Computed values

| Formula | Case | Functional | Remark | Optical transition level for charge -1 → 0 above E_V of 4H-SiC [eV] | Reorganization energy in the final charge state, q = -1 → 0 [eV] | Mass-weighted displacement ΔQ between charge states 0 and -1 [amu^½ Å] |
|---|---|---|---|---|---|---|
| C on Si's site near the interface of nitrided SiO2 on the polar faces of 4H-SiC | 5.8 Å into the 4H-SiC from interface 1, the Si face, (0001), of 4H-SiC against nitrided SiO2, at a site bonded to 4 C | HSE | one site in one model; one charge is only metastable; this method missed its lab check; includes rebonding | 2.04 | 1.44 | 3.5 |